DFT-HSE06 predicts that the tetragonal ordered Mg$_{0.5}$Cd$_{0.5}$S (100) surface (P$\bar{4}$m2, No. 115) (10.2 Å thick film) has an ionisation energy of 6.67 eV.

DFT-r2SCAN gives substitutional Ge on the Si site in monoclinic Sc$_6$SiS$_5$ (C2/m, No. 12) (site fraction 1/4) an a of 6.450 Å, a lattice parameter b of 11.16 Å, a lattice parameter c of 6.446 Å, a mean dopant-site bond length (CN = 6) of 2.623 Å and a relative change in mean atomic volume of 0.091 %.